Computed values

La3PtTe2 in I4/mmm / PET-OMat-S (machine-learned potential) (remark: without LO-TO splitting) / ω_max(Γ) 143 1/cm
ZrNbSb in I4/mmm / PET-OMAD-S (machine-learned potential) (remark: without LO-TO splitting) / ω_max(Γ) 226 1/cm
trigonal ordered Sc0.5In0.5N in P3m1, #156 / MACE-MPA-0 (machine-learned potential) (remark: without LO-TO splitting) / ω_max(Γ) 589 1/cm
monoclinic intermetallic Ba3Pt7Ga2 in C2/m, #12 / MACE-MPA-0 (machine-learned potential) (remark: without LO-TO splitting) / ω_max(Γ) 224 1/cm
hexagonal intermetallic PdNi5 in P-6m2, #187 / MACE-MPA-0 (machine-learned potential) (remark: without LO-TO splitting) / ω_max(Γ) 277 1/cm
orthorhombic HfTa2C2 (hafnium tantalum carbide) in Immm, #71 / PET-OMAD-S (machine-learned potential) (remark: without LO-TO splitting) / ω_max(Γ) 674 1/cm
trigonal ScIn2N3 (scandium indium nitride) in P3m1, #156 / PBEsol (remark: without LO-TO splitting) / ω_max(Γ) 615 1/cm
tetragonal intermetallic ScPtCu in I4mm, #107 / PBEsol (remark: without LO-TO splitting) / ω_max(Γ) 261 1/cm
Co2Pd2Ni3 in Imm2 / PBEsol (remark: without LO-TO splitting) / ω_max(Γ) 261 1/cm
AuAg5Zn6 in Cmmm / PBEsol (remark: without LO-TO splitting) / ω_max(Γ) 179 1/cm
Mo3N2 in R-3m / SevenNet-0 (machine-learned potential) (remark: without LO-TO splitting) / ω_max(Γ) 582 1/cm
hexagonal Ti2PdN (titanium palladium nitride) in P6_3/mmc, #194 / PBEsol (remark: without LO-TO splitting) / ω_max(Γ) 602 1/cm
SrCaRhGa in R3m / PBEsol (remark: without LO-TO splitting) / ω_max(Γ) 232 1/cm
monoclinic Sc3 Se1 Si1 in P2_1/m, #11 / PET-MAD-S 1.6 (machine-learned potential) (remark: without LO-TO splitting) / ω_max(Γ) 308 1/cm
tetragonal intermetallic Ca5Zn4Ga in P4/mmm, #123 / PBEsol (remark: without LO-TO splitting) / ω_max(Γ) 190 1/cm
ZrNbRuC in P-6m2 / MACE-MPA-0 (machine-learned potential) (remark: without LO-TO splitting) / ω_max(Γ) 535 1/cm
hexagonal intermetallic Ca3Mg3In2Ga in P-62m, #189 / PBEsol (remark: without LO-TO splitting) / ω_max(Γ) 214 1/cm
CoNi3Cu2 in P4mm / EAM (force field) (remark: without LO-TO splitting) / ω_max(Γ) 308 1/cm
rhombohedral intermetallic BaAgZn2 in R3m, #160 / PET-OMAD-S (machine-learned potential) (remark: without LO-TO splitting) / ω_max(Γ) 181 1/cm
Hf3TiP4 in P3m1 / SevenNet-0 (machine-learned potential) (remark: without LO-TO splitting) / ω_max(Γ) 325 1/cm
monoclinic Al2 As5 B2 In1 in Cm, #8 / SevenNet-0+D3(BJ) (machine-learned potential) (remark: without LO-TO splitting) / ω_max(Γ) 600 1/cm
Ba3Pd4Zn4 in I-43m / MACE-MPA-0 (machine-learned potential) (remark: without LO-TO splitting) / ω_max(Γ) 183 1/cm
tetragonal ordered Cd0.8Hg0.2O in I4/m, #87 / SevenNet-0 (machine-learned potential) (remark: without LO-TO splitting) / ω_max(Γ) 342 1/cm
hexagonal HfNi6Ge6 (hafnium nickel germanide) in P6/mmm, #191 / PBEsol (remark: without LO-TO splitting) / ω_max(Γ) 347 1/cm